Calculated properties

Y2NiRhGa4 (Amm2) was studied in r²SCAN, where its electrons per atom (filled shells, Y 4d) equals 2.1, its band centre from the Fermi level (filled shells, Y 4d) equals -2.49 eV, its electrons per atom (filled shells, Ni 3d) equals 8.8, its band centre from the Fermi level (filled shells, Ni 3d) equals -1.85 eV, its electrons per atom (filled shells, Rh 4d) equals 8.4 and its band centre from the Fermi level (filled shells, Rh 4d) equals -2.62 eV.
Ba5 F2 N4 Zr1 (#38) was studied in r²SCAN, where its electrons per atom (filled shells, F 2p) equals 5.7 and its band centre from the valence band top (filled shells, F 2p) equals -6.00 eV.
In5 S12 Tb3 (#11) was studied in r²SCAN, where its electrons per atom (filled shells, Tb 5d) equals 1.8, its electrons per atom (filled shells, In 5s) equals 0.9, its band centre from the valence band top (filled shells, In 5s) equals -6.11 eV, its electrons per atom (filled shells, In 5p) equals 1.5, its electrons per atom (filled shells, S 3p) equals 4.7 and its band centre from the valence band top (filled shells, S 3p) equals -2.14 eV.
Within r²SCAN, Mo1 Nb14 Sn1 (#123) is found to have an electrons per atom (filled shells, Nb 4d) of 4.2, a band centre from the Fermi level (filled shells, Nb 4d) of -1.76 eV, an electrons per atom (filled shells, Mo 4d) of 5.2, a band centre from the Fermi level (filled shells, Mo 4d) of -2.00 eV, an electrons per atom (filled shells, Sn 5s) of 1.2 and a band centre from the Fermi level (filled shells, Sn 5s) of -8.56 eV.
Mn1 Rh2 (#62) was studied in r²SCAN, where its electrons per atom (filled shells, Mn 3d) equals 5.5, its band centre from the Fermi level (filled shells, Mn 3d) equals -3.00 eV, its electrons per atom (filled shells, Rh 4d) equals 8.3 and its band centre from the Fermi level (filled shells, Rh 4d) equals -2.84 eV.
Within r²SCAN, Hf3 Sn1 Zr2 (#65) is found to have an electrons per atom (filled shells, Hf 5d) of 3.0, a band centre from the Fermi level (filled shells, Hf 5d) of -1.55 eV, an electrons per atom (filled shells, Zr 4d) of 3.2, a band centre from the Fermi level (filled shells, Zr 4d) of -1.47 eV, an electrons per atom (filled shells, Sn 5s) of 1.3 and a band centre from the Fermi level (filled shells, Sn 5s) of -8.21 eV.
Co4Ni4Ir (I4/mmm) was studied in r²SCAN, where its electrons per atom (filled shells, Co 3d) equals 7.7, its band centre from the Fermi level (filled shells, Co 3d) equals -2.94 eV, its electrons per atom (filled shells, Ni 3d) equals 8.8, its band centre from the Fermi level (filled shells, Ni 3d) equals -2.25 eV, its electrons per atom (filled shells, Ir 5d) equals 8.1 and its band centre from the Fermi level (filled shells, Ir 5d) equals -3.50 eV.
KAtF2 (R-3m) was studied in r²SCAN, where its electrons per atom (filled shells, K 3p) equals 6.0, its band centre from the valence band top (filled shells, K 3p) equals -12.61 eV, its electrons per atom (filled shells, At 6p) equals 4.4, its band centre from the valence band top (filled shells, At 6p) equals -1.56 eV, its electrons per atom (filled shells, F 2p) equals 5.6 and its band centre from the valence band top (filled shells, F 2p) equals -4.27 eV.